Q: What does HSE06-D3(BJ)//r2SCAN+rVV10 give for the reaction GeH2* → GeH* + H* (decomposition of an adsorbed fragment; the group's H moves to a surface Si atom that is bonded to its site) bridging neighbouring atoms of two dimers in one row (Si and Si) on otherwise bare Si(001)-(2×1) (2.36 nm² cell) (remark: not checked against measurements)?
A: The ΔE_r (product at best site found) is -0.71 eV.

Q: What does r2SCAN+rVV10 give for the reaction O-H* + Ru(EtCp)2 → O-Ru(EtCp)* + EtCpH (Ru(EtCp)2 = bis(ethylcyclopentadienyl)ruthenium) at a full inhibitor layer of 3-hexyne (bound by hexyne + H* → C6H11*; 2.7 per nm²), less one molecule per cell, on amorphous TiO2 with 4.1 OH/nm² (1.46 nm² cell) (remark: not checked against measurements; one patch of a glass that a learned potential made; the separated products may be too high)?
A: The ΔE_r for non-interacting reactants going to non-interacting products is 1.37 eV.